DFT results

crystal	space group	method	minimum plasma energy ħω_p over all directions [eV]	ħω_p (largest principal component) [eV]	plasma frequency along the a axis [eV]	b-axis plasma energy ħω_p [eV]	intraband plasma frequency for c-axis polarisation [eV]	v$_F$ (rms) [10⁵ m/s]
monoclinic Ta$_2$Cr$_2$C$_3$	C2/m, #12	r2SCAN meta-GGA	1.83	2.77	2.57	2.77	1.90	2.76
thulium copper nickel oxide TmCu₃Ni₄O₁₂	Im3̄, No. 204	r2SCAN meta-GGA	2.47	2.47	2.47	2.47	2.47	3.45
ThAlSi2	P-3m1	r2SCAN meta-GGA	2.29	4.68	4.68	4.68	2.29	5.75
monoclinic MoRu$_2$	C2/m, #12	r2SCAN meta-GGA	4.98	6.33	5.11	6.33	5.19	4.74